r2SCAN+rVV10 gives Rb(NH₃)₂S (C2/c) a nearest-neighbour bond length d(N–H) of 1.02 Å, a nearest-neighbour bond length d(H–S) of 2.53 Å and a nearest-neighbour bond length d(Rb–N) of 3.04 Å.